According to DFT-PBE, NbSiC2 [No. 156] has a formation energy of 0.10 eV/atom. According to DFT (LDA), ordered HgS0.25Se0.75 [No. 156] (remark: doubtful: it includes the strain energy of another functional's geometry) has a formation energy of -0.21 eV/atom. At the DFT-r2SCAN level, PbSnS2 [No. 227] (remark: doubtful: it includes the strain energy of another functional's geometry) shows a formation energy of -0.52 eV/atom. According to DFT-PBEsol, MnNbB [No. 189] has a formation energy of -0.65 eV/atom. At the PET-OMAD-S (machine-learned potential) level, ordered Cd0.5Zn0.5Te [No. 166] shows a formation energy of -0.21 eV/atom. According to WC, Si4GeC3 [P-43m] has a formation energy of 0.20 eV/atom. According to PET-OMat-S (machine-learned potential), MoTa2N3 [No. 174] has a formation energy of -0.84 eV/atom. According to DFT-PBEsol, WMoPtSi3 [Amm2] has a formation energy of -0.19 eV/atom. At the DFT (LDA) level, Al3NiPtIr [No. 99] shows a formation energy of -0.85 eV/atom. According to MACE-MPA-0 (machine-learned potential), LaNi2As2 [I4/mmm] has a formation energy of -0.84 eV/atom. According to SevenNet-l3i5 (machine-learned potential), SnPbMg2Li4 [No. 166] has a formation energy of -0.29 eV/atom. According to rSCAN, Cd4Be2S3Se3 [P3m1] (remark: doubtful: it includes the strain energy of another functional's geometry) has a formation energy of -0.72 eV/atom. At the PET-MAD-S 1.6 (machine-learned potential) level, MgPb2Sn3S6 [P4/mmm] shows a formation energy of -0.69 eV/atom. According to DFT-PBE, Ti2MoRu [P2/m] has a formation energy of -0.25 eV/atom. According to DFT-PBE, ordered Sc0.25Al0.75N [No. 8] (remark: doubtful: it includes the strain energy of another functional's geometry) has a formation energy of -1.44 eV/atom. According to optB88-vdW, AlTlPAs [No. 31] (remark: doubtful: it includes the strain energy of another functional's geometry) has a formation energy of -0.17 eV/atom.